{"compound": "a free-standing (111) film of 6 cation layers cut from monoclinic (P21/c) HfO2", "system": "bare, doped with 2 N for O and 1 O vacancy per 49 Å² cell, dopants in the outermost cation layer", "method": "PBEsol on r²SCAN+rVV10 geometries", "remark": "the same calculation in r2SCAN+rVV10 missed its lab check", "segregation energy relative to the middle of the film (negative if favorable) [eV per N]": -0.562}